Computed values

## 4H-SiC in P63mc, Er on Si's site, 4H polytype, quasi-cubic (k) Si site, charge -1, no free-carrier scattering, averaged over directions
r2SCAN + T-matrix and Boltzmann transport results
remark: this method missed its lab check on dopants that give free carriers; the defect's scattering is probably a little low
threshold defect concentration (lowering the lattice thermal conductivity at 300 K by 10%): 1.6e+18 cm⁻³
threshold defect concentration (lowering the lattice thermal conductivity at 300 K by 50%): 3.2e+19 cm⁻³

## alpha-Al2O3 in R-3c, Pb on Al's site, charge +1, no free-carrier scattering, averaged over directions
PBEsol (partly with r2SCAN force constants) + T-matrix and Boltzmann transport results
remark: the same calculation in r2SCAN missed its lab check on dopants that give free carriers; the defect's scattering is probably a little low; may not be converged in the phonon mesh
threshold defect concentration (lowering the lattice thermal conductivity at 300 K by 10%): 1.3e+19 cm⁻³
threshold defect concentration (lowering the lattice thermal conductivity at 300 K by 50%): 2.5e+20 cm⁻³

## zinc-blende BP, Ta atom occupying a B lattice site ($\mathrm{Ta_{B}}$), charge +2, Ta relaxed off the site, no free-carrier scattering
HSE06 (partly with r2SCAN force constants) + T-matrix and Boltzmann transport results
remark: the same calculation in r2SCAN missed its lab check on dopants that give free carriers; from a small supercell, whose images affect the defect strongly
threshold defect concentration (lowering the lattice thermal conductivity at 300 K by 10%): 7e+17 cm⁻³
threshold defect concentration (lowering the lattice thermal conductivity at 300 K by 50%): 1.4e+19 cm⁻³

## MgO (magnesium oxide) in Fm$\bar{3}$m, no. 225, Zr atom occupying a Mg lattice site ($\mathrm{Zr_{Mg}}$), charge +2, no free-carrier scattering
r2SCAN + T-matrix and Boltzmann transport results
remark: this method missed its lab check on dopants that give free carriers; the defect's scattering is probably a little low
threshold defect concentration (lowering the lattice thermal conductivity at 300 K by 10%): 2.4e+19 cm⁻³
threshold defect concentration (lowering the lattice thermal conductivity at 300 K by 50%): 3.9e+20 cm⁻³

## zinc-blende InP, Cu atom occupying an In lattice site ($\mathrm{Cu_{In}}$), charge -2, no free-carrier scattering
r2SCAN + T-matrix and Boltzmann transport results
remark: this method missed its lab check on dopants that give free carriers; the defect's scattering is probably a little low; the change in the bonds probably reaches beyond the atoms calculated
threshold defect concentration (lowering the lattice thermal conductivity at 300 K by 10%): 1.2e+19 cm⁻³
threshold defect concentration (lowering the lattice thermal conductivity at 300 K by 50%): 1.9e+20 cm⁻³

## 2H-AlN, Pd atom occupying an Al lattice site ($\mathrm{Pd_{Al}}$), neutral, 3 unpaired electrons, averaged over directions
HSE06 (partly with r2SCAN force constants) + T-matrix and Boltzmann transport results
remark: the same calculation in r2SCAN missed its lab check; leaves out scattering by the defect's spin or reorientation
threshold defect concentration (lowering the lattice thermal conductivity at 300 K by 10%): 2.4e+18 cm⁻³
threshold defect concentration (lowering the lattice thermal conductivity at 300 K by 50%): 5.5e+19 cm⁻³

## corundum-type Ga$_{2}$O$_{3}$, H atom occupying an O lattice site ($\mathrm{H_{O}}$), charge +1, no free-carrier scattering, averaged over directions
PBEsol (partly with r2SCAN force constants) + T-matrix and Boltzmann transport results
remark: the same calculation in r2SCAN missed its lab check on dopants that give free carriers; the defect's scattering is probably a little low
threshold defect concentration (lowering the lattice thermal conductivity at 300 K by 10%): 1.7e+20 cm⁻³

## bixbyite In2O3 in Ia-3, V on In's site, C2-symmetric In site, charge +2, no free-carrier scattering
PBEsol (partly with r2SCAN force constants) + T-matrix and Boltzmann transport results
remark: the same calculation in r2SCAN missed its lab check on dopants that give free carriers; the defect's scattering is probably a little low
threshold defect concentration (lowering the lattice thermal conductivity at 300 K by 10%): 5e+19 cm⁻³